Simulation summary

Within HSE06 (partly with r²SCAN force constants) + T-matrix and Boltzmann transport, an arsenic substitutional on silicon (As_Si) in 4H-silicon carbide (polytype 4H, cubic (k) Si site, charge state +1, N_def = 1E20 cm^-3, direction-averaged, carrier scattering of phonons omitted) (remark: the same calculation in r2SCAN missed its lab check on dopants that give free carriers) is found to have a κ_lat at 300 K with the defects modeled as pure mass disorder of 240 W/(m K).

An iron interstitial (Fe_i) in carbon (space group Fd-3m, no. 227) (q = -2, without phonon-carrier scattering) was studied in PBEsol (partly with r²SCAN force constants) + T-matrix and Boltzmann transport (remark: the same calculation in r2SCAN missed its lab check on dopants that give free carriers; rough, as it's largely extrapolated to long waves; from a small supercell, whose images affect the defect strongly), where its phononic thermal conductivity at 300 K with 1 × 10²¹ defects per cubic centimetre equals 134 W/(m K).